Computed values

(0001) surface of β-Si3N4 covered with NH2 (6.0 nm⁻²) and NH (6.0 nm⁻²), reaction N-SiH2(SiH3)* + NH3 → N-SiH2(NH2)* + SiH4 (co-reactant's ligand exchange; following N-H* + Si3H8 → N-SiH2(SiH3)* + SiH4; the grafted Si is bonded to one NH of the surface), computational cell spanning 1.50 nm^2 / r²SCAN+rVV10 / length of the new Si-N bond in the product 1.72 Å
defect complex of N_O and H near the interface of amorphous Al2O3 on amorphous InGaZnO4, depth in a-InGaZnO4 = 6.5 Å, relative to interface 1 / r2SCAN meta-GGA (remark: one site in one model; the passivant doesn't stay bonded at the defect; its depth differs with its charge; this method missed its lab check) / O-H bond length (charge state +6) 0.974 Å / harmonic O-H stretch wavenumber (charge state +6) 3618 cm-1 / anharmonic O-H stretch wavenumber (charge state +6) 3429 cm-1 / harmonic O-D stretch wavenumber (charge state +6) 2634 cm-1 / anharmonic O-D stretch wavenumber (charge state +6) 2533 cm-1
HfZrO4 (Pc), (F_O–Ti_Hf) defect complex, ordered alloy, lowest-energy configuration for each charge state / DD-r²SCAN (remark: the supercell may bias an open shell's anisotropy; not checked against measurements) / lowest principal value of the elastic dipole (positive if it expands the crystal) (charge -1, Fermi level at the valence band top) 0.4 eV / middle principal value of the elastic dipole (positive if it expands the crystal) (charge -1, Fermi level at the valence band top) 3.8 eV / highest principal value of the elastic dipole (positive if it expands the crystal) (charge -1, Fermi level at the valence band top) 7.8 eV
α-Al2O3 (R-3c), Si on Al's site next to Si on Al's site, charge -1, spin 1/2, about C3 symmetry, nucleus: O with 4 Al at 1.87 to 1.98 Å, 2.69 Å from the atom with the most spin, mean of 3 alike / HSE06 hybrid DFT (remark: this charge is never the stable one) / net p spin on the atom (in its PAW sphere) 0.033 electrons
substitutional chlorine impurity (Cl_O) in amorphous In-Ga-Zn-O of composition In:Ga:Zn = 2:1:1, O site originally coordinated by Ga (1.84 Å), Zn (1.86 Å) and In (2.14 Å) / HISS (remark: a learned potential made the glass; not checked against measurements; one site in one model; includes a lasting rearrangement of the glass) / Fermi level, counted upwards from the conduction band minimum, at which the ion takes two electrons and parts into a neutral O vacancy and a distant ion (charge +1) 0.31 eV
aqueous-phase attack of the H2PO4⁻ ion that cleaves the Si–N bond of Si(NH2)F2-NHSiH3 (a cluster representing silicon nitride), associative attack at 1 molar etchant, with 3 more water molecules included explicitly / PBE0-D3(BJ)/SMD//B3LYP-D4 (remark: this method missed its lab check) / Gibbs energy of the reactant complex relative to the separated reactants (25 °C) 14.2 kJ/mol / Gibbs energy of the first transition state relative to the separated reactants (Si-O forms and H transfer, 25 °C) 35.3 kJ/mol / Gibbs energy of the first intermediate relative to the separated reactants (adduct, 25 °C) -33.0 kJ/mol / Gibbs energy of the second transition state relative to the separated reactants (Si-O forms, 25 °C) 2.1 kJ/mol / Gibbs energy of the second intermediate relative to the separated reactants (adduct, 25 °C) -14.0 kJ/mol / Gibbs energy of the third transition state relative to the separated reactants (H transfer, 25 °C) -13.1 kJ/mol
pristine Al(111), ordered monolayer of the sulfonic acid C8H18O3S (R-SO3H → RSO3* + ½ H2, R = octyl) / optB88-vdW on rev-vdW-DF2 geometries (remark: not checked against measurements; a thicker slab binds a little more weakly; a small difference, which magnifies errors) / reaction energy per added molecule (on going from 3.63 to 4.15 per nm², negative if favourable) -3.3 eV / reaction energy per added molecule (on going from 4.15 to 4.84 per nm², negative if favourable) -2.2 eV
Al7BN8 (Cm), Cr_B, chemically ordered alloy, growth conditions giving the lowest formation energy, Δμ(Cr) = -0.72 eV, Δμ(B) = -1.72 eV with respect to elemental Cr and B / r²SCAN with HSE06 band edges (remark: the host itself is unstable; the chemical potentials are unsure; not checked against measurements) / formation energy with Fermi level in mid gap -0.83 eV
TiSi2 (Cmcm), P trapped at a vacancy of Ti, P next to 8 Si / r²SCAN+rVV10 on rescaled r²SCAN geometries (remark: not checked against measurements; the lowest interstitial has a host atom off its site, which may take a high barrier to reach; in the undisturbed crystal it would dissolve less, bind to vacancies more strongly and perhaps move faster) / binding energy of interstitial P to the vacancy (positive if they attract, without zero-point energy) 2.87 eV / binding energy of interstitial P to the vacancy (positive if they attract, with zero-point energy from r2SCAN) 2.88 eV
dissociation step *RhCl(PF3)2 → *RhCl(PF3) + *PF3 on the (211) facet of Rh / r²SCAN+rVV10//rev-vdW-DF2 (remark: the same calculation in rev-vdW-DF2 missed its lab check; it probably has a faster way to split; no saddle, as the path falls straight to the products; the slab's lower magnetic state isn't used) / energy of the proposed path's top relative to the gas-phase reactant -4.66 eV
β-Ga2O3 (C2/m), Sn on Ga's site next to Zn on Ga's site, in its lowest form at each charge / HSE06 hybrid DFT (remark: the supercell may bias an open shell's anisotropy; its two charges lie on unlike sites or axes; not checked against measurements) / transition level above the valence band top at a hydrostatic volume change of -1.5% (+1/0) 0.556 eV / transition level above the valence band top at a hydrostatic volume change of +1.5% (+1/0) 0.555 eV / transition level above the valence band top at -2% biaxial strain in the (001) plane (+1/0) 0.571 eV / transition level above the valence band top at -1% strain under uniaxial stress along [100] (+1/0) 0.571 eV / transition level above the valence band top at +1% strain under uniaxial stress along [100] (+1/0) 0.537 eV
wurtzite GaN alloyed with Sr and Zr at 25% and 25% of the cation sites, respectively, zero external stress, single Ga24Sr12Zr12N48 SQS cell, lowest-lying free (unconstrained) switching path found, 48-f.u. cell / r²SCAN+rVV10 (remark: not checked against measurements) / switching barrier 26.8 meV per formula unit
elementary step SiH3CH3* → CH3* + SiH3* on NiSi(111) (Ni/Si termination) precovered with 1.9 Cp per nm², periodic surface cell of 1.54 square nanometres / r²SCAN+rVV10//rev-vdW-DF2 (remark: the same calculation in rev-vdW-DF2 missed its lab check on clean surfaces' barriers; the clean surface was searched harder than the layer; only an estimate, as no saddle converged; the clean surface's cell may differ in width; it binds differently on the clean surface) / energy of the transition state less that on the clean surface, both relative to the gas -0.40 eV
bilayer of GaSe-type In2SeTe (Se-In-In-Te from the bottom) in AbbA CaaC stacking, atomic planes listed from the bottom, A/B/C for anions and a/b/c for cations / rev-vdW-DF2 (remark: not checked against measurements) / valence band maximum relative to the vacuum above -5.275 eV / conduction band minimum relative to the vacuum above -4.555 eV
Mg-doped polar orthorhombic (Pca2_1) ZrO2 with Mg on 3.12% of cation sites, compensating vacancies on 1.56% and uncompensated vacancies on 1.56% of the O sites, stress-free, one Zr31MgO62 SQS, homogeneous ferroelectric reversal, oxygen shifting across the cation planes via the Pbcm phase / DFT (PBEsol) (remark: not checked against measurements) / switching barrier 124.8 meV per formula unit / energy of the reversed state relative to the start, with the dopants left in place 8.4 meV per formula unit / spontaneous polarization (half the charge switched along c) 65.3 μC/cm²
Zn-site-doped InGaZnO4 (R3m, La/(La + Zn) = 6.25 at.%, N_La = 7.7×10²⁰ cm⁻³), crystal with separate Ga and Zn layers, neutral dopants in a periodic supercell, undoped r2SCAN lattice parameters, without SOC / TASK on r²SCAN geometries (remark: the same calculation in HSE06 missed its lab check) / calculated change in the band gap on doping (between the host-like band edges) 0.077 eV